Computed values

HSE06+D3(BJ) run on TiSn₂PtS₈ in P2/m, neutral interstitial platinum, 24-atom cell finished: density of states within about 0.4 eV of the Fermi level = 0.023 states/eV per atom